| Formula | Space group | Case | Method | Remark | Result |
|---|---|---|---|---|---|
| klockmannite CuSe | - | geometry optimized at the r²SCAN level | LAK + Boltzmann transport with a constant relaxation time | the same calculation in r2SCAN missed its lab check on Hall coefficients for a constant mean free path; so anisotropic that a polycrystal's value can lie far from the mean | ordinary weak-field Hall coefficient at 295 K (negative if electron-like) (field along a) 4.25 ×10⁻¹⁰ m³/C; ordinary weak-field Hall coefficient at 295 K (negative if electron-like) (field along c) 7.81 ×10⁻¹⁰ m³/C; ordinary weak-field Hall coefficient at 295 K (negative if electron-like) (averaged over directions) 5.44 ×10⁻¹⁰ m³/C |
| SrAuSi3 | I4mm | geometry optimized at the r²SCAN level | LAK + Boltzmann transport with a constant mean free path | the same calculation in r2SCAN missed its lab check; so anisotropic that a polycrystal's value can lie far from the mean | ordinary weak-field Hall coefficient at 295 K (negative if electron-like) (field along a) 8.09 ×10⁻¹⁰ m³/C; ordinary weak-field Hall coefficient at 295 K (negative if electron-like) (field along c) 7.18 ×10⁻¹⁰ m³/C; ordinary weak-field Hall coefficient at 295 K (negative if electron-like) (averaged over directions) 7.79 ×10⁻¹⁰ m³/C |
| NiSi | Pmmn | c > b > a | RPBE + Boltzmann transport with electron-phonon scattering | the same calculation in r2SCAN missed its lab check on Hall coefficients for a constant mean free path | ordinary weak-field Hall coefficient at 295 K (negative if electron-like) (field along a) 1.05 ×10⁻¹⁰ m³/C; ordinary weak-field Hall coefficient at 295 K (negative if electron-like) (field along b) -1.65 ×10⁻¹⁰ m³/C; ordinary weak-field Hall coefficient at 295 K (negative if electron-like) (field along c) 1.21 ×10⁻¹⁰ m³/C; ordinary weak-field Hall coefficient at 295 K (negative if electron-like) (averaged over directions) 0.201 ×10⁻¹⁰ m³/C; phonon-limited Hall mobility at 295 K (from the means over directions) 1.9 cm²/(V s) |
| Sc3P2 | Pnma | structure optimized with r2SCAN, axes chosen so that c > a > b | LAK + Boltzmann transport with a constant relaxation time | the same calculation in r2SCAN missed its lab check on Hall coefficients for a constant mean free path; the mean Hall coefficient's sign depends on the scattering that is assumed; so anisotropic that a polycrystal's value can lie far from the mean | ordinary weak-field Hall coefficient at 295 K (negative if electron-like) (field along a) -0.487 ×10⁻¹⁰ m³/C; ordinary weak-field Hall coefficient at 295 K (negative if electron-like) (field along b) 5.74 ×10⁻¹⁰ m³/C; ordinary weak-field Hall coefficient at 295 K (negative if electron-like) (field along c) -1.30 ×10⁻¹⁰ m³/C; ordinary weak-field Hall coefficient at 295 K (negative if electron-like) (averaged over directions) 1.32 ×10⁻¹⁰ m³/C |